DFT results

B2GP-PLYP-D3(BJ)//ωB97X-D3(BJ) predicts that dissociative electron ionisation of isolated InH3(PH3) (products: InH3, PH3⁺, 2 e⁻) (remark: not checked against measurements) has a minimum energy thermochemically required for the reaction at 0 K of 10.13 eV.